HSE06 run on LaScCu2O2Te2 (space group P4mm, No. 99), on the lattice of LuScCu2O2Te2 finished: calculated band gap = 1.28 eV
SCAN run on Ta-Rh-Au compound TaRhAu2 (space group P4/mmm, No. 123) finished: density of states within about 0.2 eV of the Fermi level = 1.066 states/eV per atom, mean Fermi velocity = 2.907 10⁵ m/s
r2SCAN run on ZrCoAs (space group F-43m), +1.2% biaxial strain in the (001) plane finished: density = 7.524 g/cm³, mean distance to the nearest neighbour = 2.527 Å, shortest distance from Zr to its first shell of neighbours = 2.527 Å, longest distance from Zr to its first shell of neighbours = 2.527 Å, strain normal to the (001) plane = -0.752 %
PBEsol run on Sm-Zn-Cu-Al compound Sm6ZnCu2Al3 (space group Cmmm, No. 65) finished: volume = 23.5 Å³ per atom